## F⁻-mediated splitting of TaO(OH)2-OTaO(OH)2 (Ta2O5 model cluster) at its Ta–O bond under aqueous conditions, with 1 additional explicit H₂O, etchant 1 mol/L, path beginning with the incoming ligand binding to the metal
PBE0-D3(BJ)/SMD//B3LYP-D4 results
remark: this method missed its lab check; in ωB97M-V/SMD it lies below a neighboring minimum, so is no barrier from that side; includes the metal's uptake of water; the metal may hold too few waters; with so few waters the separated reactants lie too high, so the etchant seems too reactive; forms with a further bridge, which can be much lower, were left out
G_rel of the 1st TS (forming Ta–F bond, 25 °C, zero at separated reactants): -39.9 kJ mol⁻¹